First-principles data

crystal	space group	system	functional	shortest H–F bond length, q = +1 [Å]
calcium difluoride	No. 225	H interstitial (H_i)	HSE	1.11